First-principles data

r²SCAN predicts that O substituting for N (next to 3 In and 3 Y) in YInN2 (P-3m1) (16.7% O) has a lattice parameter a of 3.402 Å, a c of 16.55 Å, a ⟨d_NN⟩ (dopant site, 6-fold coordination) of 2.462 Å and an atomic volume change ΔΩ/Ω_0 of 1.243 %.